Simulation summary

LAK gives SnPd5P (P4/mmm) (r2SCAN structure) a Sharvin conductance per unit area through the (001) plane of 0.539 ×10¹⁵ S/m², a Sharvin conductance per unit area through the (100) plane of 0.521 ×10¹⁵ S/m², a Sharvin conductance per unit area through the (110) plane of 0.578 ×10¹⁵ S/m², a Sharvin conductance per unit area through the (101) plane of 0.545 ×10¹⁵ S/m² and a Sharvin conductance per unit area through the (111) plane of 0.561 ×10¹⁵ S/m².

r2SCAN gives Pb3Ca (Pm-3m) (r2SCAN structure) (remark: the lattice has imaginary phonons at 295 K in one or more functionals) a Sharvin conductance per unit area through the (001) plane of 0.301 ×10¹⁵ S/m², a Sharvin conductance per unit area through the (110) plane of 0.324 ×10¹⁵ S/m² and a Sharvin conductance per unit area through the (111) plane of 0.328 ×10¹⁵ S/m².

LAK predicts that ReAl6 (Cmcm) (remark: not checked against measurements) has a Sharvin conductance per unit area through the (001) plane of 0.318 ×10¹⁵ S/m², a Sharvin conductance per unit area through the (100) plane of 0.189 ×10¹⁵ S/m², a Sharvin conductance per unit area through the (010) plane of 0.281 ×10¹⁵ S/m², a Sharvin conductance per unit area through the (110) plane of 0.237 ×10¹⁵ S/m², a Sharvin conductance per unit area through the (101) plane of 0.243 ×10¹⁵ S/m² and a Sharvin conductance per unit area through the (011) plane of 0.283 ×10¹⁵ S/m².

PBEsol gives Zr5Sb3P (P6_3/mcm) (r2SCAN structure) a Sharvin conductance per unit area through the (0001) plane of 0.494 ×10¹⁵ S/m², a Sharvin conductance per unit area through the (10-10) plane of 0.331 ×10¹⁵ S/m², a Sharvin conductance per unit area through the (11-20) plane of 0.333 ×10¹⁵ S/m² and a Sharvin conductance per unit area through the (10-11) plane of 0.440 ×10¹⁵ S/m².

HSE06 predicts that Rh3CaB2 (P6/mmm) (r2SCAN structure) has a Sharvin conductance per unit area through the (0001) plane of 0.370 ×10¹⁵ S/m², a Sharvin conductance per unit area through the (10-10) plane of 0.256 ×10¹⁵ S/m², a Sharvin conductance per unit area through the (11-20) plane of 0.266 ×10¹⁵ S/m² and a Sharvin conductance per unit area through the (10-11) plane of 0.346 ×10¹⁵ S/m².

PBEsol gives Cu2CaSi2 (I4/mmm) (remark: not checked against measurements) a Sharvin conductance per unit area through the (001) plane of 0.699 ×10¹⁵ S/m², a Sharvin conductance per unit area through the (100) plane of 0.569 ×10¹⁵ S/m², a Sharvin conductance per unit area through the (110) plane of 0.565 ×10¹⁵ S/m², a Sharvin conductance per unit area through the (101) plane of 0.602 ×10¹⁵ S/m², a Sharvin conductance per unit area through the (111) plane of 0.580 ×10¹⁵ S/m² and a direction-averaged specific Sharvin conductance of 0.623 ×10¹⁵ S/m².

PBEsol predicts that Ni6Si2B (P-62m) (r2SCAN structure) has a Sharvin conductance per unit area through the (0001) plane of 0.868 ×10¹⁵ S/m², a Sharvin conductance per unit area through the (10-10) plane of 0.535 ×10¹⁵ S/m², a Sharvin conductance per unit area through the (11-20) plane of 0.551 ×10¹⁵ S/m² and a Sharvin conductance per unit area through the (10-11) plane of 0.799 ×10¹⁵ S/m².

r2SCAN + SOC predicts that YTe2 (P4/nmm) (r2SCAN structure) (remark: without dispersion, so weakly bound layers or chains may lie too far apart) has a Sharvin conductance per unit area through the (001) plane of 0.0102 ×10¹⁵ S/m², a Sharvin conductance per unit area through the (100) plane of 0.358 ×10¹⁵ S/m², a Sharvin conductance per unit area through the (110) plane of 0.296 ×10¹⁵ S/m², a Sharvin conductance per unit area through the (101) plane of 0.320 ×10¹⁵ S/m² and a Sharvin conductance per unit area through the (111) plane of 0.279 ×10¹⁵ S/m².

HSE06 predicts that B2 ZnAu (r2SCAN structure) (remark: the lattice has imaginary phonons at 295 K in one or more functionals) has a Sharvin conductance per unit area through the (001) plane of 0.903 ×10¹⁵ S/m², a Sharvin conductance per unit area through the (110) plane of 0.888 ×10¹⁵ S/m² and a Sharvin conductance per unit area through the (111) plane of 0.928 ×10¹⁵ S/m².

HSE06 predicts that Pb5Ba3 (Cmcm) (r2SCAN structure, axes b < a < c) has a Sharvin conductance per unit area through the (111) plane of 0.197 ×10¹⁵ S/m².

r2SCAN predicts that Rh3ScC (Pm-3m) (r2SCAN structure) (remark: its Fermi surface is small, so slight doping could change this greatly) has a Sharvin conductance per unit area through the (001) plane of 0.0455 ×10¹⁵ S/m², a Sharvin conductance per unit area through the (110) plane of 0.0414 ×10¹⁵ S/m² and a Sharvin conductance per unit area through the (111) plane of 0.0414 ×10¹⁵ S/m².

LAK gives La3B2N4 (Immm) (r2SCAN structure, axes a < b < c) a Sharvin conductance per unit area through the (111) plane of 0.189 ×10¹⁵ S/m².